Calculated properties

niobium gallium carbide MAX phase was studied in r²SCAN, where its elastic constant (C11) equals 322 GPa, its elastic constant (C12) equals 90.8 GPa, its elastic constant (C13) equals 145 GPa, its elastic constant (C33) equals 290 GPa and its elastic constant (C44) equals 140 GPa.
Within r2SCAN+rVV10, C4H14CoN2O6P2 [C2/c] is found to have an elastic constant (C46) of -2.4 GPa.